DFT results

Compound  Symmetry  System  Functional  Remark  Result  measured
(011̄2)-oriented Zr₅CN₄ surface  R3̄m, no. 166  -  DFT-PBEsol  -  surface energy per unit area 2.14 J/m²  -
(015)-oriented WTa₃ surface  Immm, no. 71  -  DFT-r2SCAN  -  work function φ 4.07 eV  -
In₃Ir₃Ge₄  Im3̄m, no. 229  -  DFT-r2SCAN  -  shear modulus 56 GPa; modulus of elasticity in tension 147 GPa  -
B33 NiHf  -  -  DFT-r2SCAN  -  average energy of a set of vacancies 2.31 eV  -
NaRu₁₁O₄₇Br  P1, no. 1  -  DFT-HSE06  -  calculated VBM–CBM gap 1.20 eV  -
Cd₈Cu₁₆Si₇PoTe₃₂  P4̄2m, no. 111  -  HSEsol  -  total magnetic moment per atom 0.00 Bohr magnetons per atom  -
HfTiO4  P2/c  no spin  DFT-r2SCAN  -  density 7.26 g/cm³; energy of cohesion 7.28 eV per atom  HfTiO4 (Pbcn): density = 7.21 g/cm³
HgAgK₃Sb₂  Pc, no. 7  -  DFT-r2SCAN  -  total magnetic moment per atom 0.00 Bohr magnetons per atom  -
MoB₂O₆  P1̄, no. 2  -  DFT-r2SCAN  -  density 2.82 g/cm³; formation energy with respect to competing phases 65 meV/atom; energy of cohesion 6.16 eV per atom  -
Ga₈ZnTi₃  P4/mmm, no. 123  -  DFT-r2SCAN  -  cell volume per atom 15.2 Å3/atom  -
Hg₃SiS₂F₆  P3̄m1, no. 164  -  HSE06+D3  -  total magnetic moment per atom 0.00 Bohr magnetons per atom  -
LiAsO₃  R3c, no. 161  -  DFT-HSE06  -  total magnetic moment per atom 0.00 Bohr magnetons per atom  -
wurtzite AlN  P63mc  -  DFT-r2SCAN  -  density 3.27 g/cm³; energy of cohesion 5.82 eV per atom  density = 3.25 g/cm³ (hexagonal, 293 K), cohesive energy = 1113 kJ/mol (heats of formation)
Mo₃Ni₂Na₂O₁₂  C2/c, no. 15  -  r2SCAN+U  -  largest site-resolved magnetic moment 1.70 μ_B; μ_0M_s 0.00 T; energy by which FM order is favored over the best competing order -3 meV per magnetic atom  -
Al₃YC₃  R3m, no. 160  -  r2SCANh  -  total magnetic moment per atom 0.00 Bohr magnetons per atom  -
MoKO₂  R3̄m, no. 166  -  r2SCANh  -  formation enthalpy -1.79 eV per atom  -
TaKSe₂  P6₃/mmc, no. 194  -  r2SCAN+rVV10  -  shear modulus 43 GPa; modulus of elasticity in tension 107 GPa  -
MgBi₂O₆  Pbcn, no. 60  -  DFT-r2SCAN  -  density 7.96 g/cm³; formation energy with respect to competing phases 26 meV/atom; energy of cohesion 3.97 eV per atom  -
ilmenite-type SnMgO₃  R3̄, no. 148  element: H  DFT-HSE06  -  mean hydrogen binding energy at interstitial sites -0.01 eV; volumetric swelling on hydrogen uptake 65.1 %; calculated Eg after H filling 1.68 eV  -
NiLa₂SrS₂  Cmcm, no. 63  -  DFT-r2SCAN  -  total magnetic moment per atom 0.00 Bohr magnetons per atom  -
(110)-oriented FeTcV₂ surface  Fm3̄m, no. 225  -  DFT-r2SCAN  -  surface energy per unit area 2.66 J/m²  -
(110)-oriented CsCl-type GaIr surface  -  -  DFT-r2SCAN  on (110), nearest to Ir  ΔE‡_diss from H₂(g) (r²SCAN) 0.18 eV; H₂ dissociation TS energy (r2SCAN) 0.18 eV; r2SCAN dissociative adsorption energy of H₂ (adjacent fragments) -0.78 eV  -
Tl₃AsSe₃  R3m, no. 160  -  r2SCAN+rVV10  -  shear modulus 8 GPa; modulus of elasticity in tension 21 GPa  -
GaBa₃N₃  C2/m, no. 12  -  DFT-r2SCAN  -  density 6.26 g/cm³; formation energy with respect to competing phases 68 meV/atom; energy of cohesion 3.96 eV per atom  -